Computed values

monoclinic HfO2 (P21/c), interstitial Ta, charge +2, spin 1/2, about C1 symmetry, nucleus: Hf with 7 O at 2.05 to 2.25 Å, 3.83 Å from the atom with the most spin by r2SCAN on HSE06 geometries → net spin on the atom (in its Voronoi cell) 0.003 electrons
diamond cubic Si, Os at an interstitial site (Os_i), charge +1, spin 1/2, about D2d symmetry, nucleus: Si with 4 Si at 2.36 to 2.38 Å and 1 Os at 2.75 Å, 2.75 Å from the atom with the most spin, mean of 2 alike by HSE06 (remark: sensitive to the k-mesh) → net spin on the atom (in its Voronoi cell) 0.017 electrons, net s spin on the atom (in its PAW sphere) -0.001 electrons, net p spin on the atom (in its PAW sphere) -0.005 electrons, net d spin on the atom (in its PAW sphere) 0.008 electrons
4H-SiC, Co at an interstitial site (Co_i), 4H polytype, charge 0, spin 1/2, about Cs symmetry, nucleus: Co with 4 C at 1.94 to 2.03 Å and 6 Si at 2.20 to 2.32 Å, part of the defect and with the most spin by HSE06 (remark: this charge is never the stable one) → net spin on the atom (in its Voronoi cell) 0.872 electrons, net s spin on the atom (in its PAW sphere) 0.002 electrons, net p spin on the atom (in its PAW sphere) 0.016 electrons, net d spin on the atom (in its PAW sphere) 0.845 electrons